Simulation summary

When the surface reaction HCOOH_ads → CHOH_ads + O_ads on Ru(0001) with 2.9 × 10¹⁴ cm⁻² of preadsorbed PF$_3$ (1.02 nm² cell) is calculated with rev-vdW-DF2, the transition-state O–C bond length for the bond being broken is 1.76 Å, the magnitude of the imaginary frequency at the transition state in the rigid-slab approximation is 311 1/cm, the Bader charge on the adsorbate in the transition state (net) is -0.57 e and the ZPE correction to the forward barrier is -0.04 eV.